First-principles data

- Mo2RuTi2 (I4/mmm): DFT-PBEsol formation enthalpy -0.4 eV/atom